{"compound": "a-InGaZnO (In:Ga:Zn = 2:1:3)", "system": "Zn atom (bonded to 4 O at 1.93 to 2.00 Å), quenched structure 2, no defects", "method": "DFT-r2SCAN", "remark": "such values missed their lab check; a learned potential made the glass", "quadrupole coupling C_Q of ⁶⁷Zn [MHz]": 23.8, "field-gradient asymmetry η": 0.43}
{"compound": "amorphous InGaZnO4 of low density (5.53 g/cm³)", "system": "Zn atom (bonded to 4 O at 1.94 to 2.02 Å), defect-free, quenched sample 4", "method": "LAK on r2SCAN geometries", "remark": "such values missed their lab check; a learned potential made the glass", "quadrupole coupling C_Q of ⁶⁷Zn [MHz]": 19.5}
{"compound": "amorphous In-Ga-Zn oxide (In:Ga:Zn = 4:2:3)", "system": "Zn atom (bonded to 5 O; 2.64 Å from the defect) at interstitial H (charge +1; as a hydroxyl; nearest metals Zn at 2.3 Å, In at 2.6 Å, In at 2.6 Å, Zn at 2.6 Å and In at 3.0 Å)", "method": "LAK on r2SCAN geometries", "remark": "such values missed their lab check; a learned potential made the glass; the structure isn't a minimum in HSE06; includes a lasting rearrangement of the glass", "quadrupole coupling C_Q of ⁶⁷Zn [MHz]": 24.8}
{"compound": "indium zinc oxide (amorphous, 1 In per 3 Zn)", "system": "Zn atom (bonded to 5 O; 3.27 Å from the defect) at an O vacancy holding two H (charge 0; as two H on metals; the missing O was bonded to 1 In and 3 Zn; nearest metals Zn at 1.9 Å, Zn at 2.1 Å, Zn at 2.2 Å, In at 2.3 Å and Zn at 3.0 Å)", "method": "HSE06 on r2SCAN geometries", "remark": "such values missed their lab check; a learned potential made the glass", "quadrupole coupling C_Q of ⁶⁷Zn [MHz]": 21.4}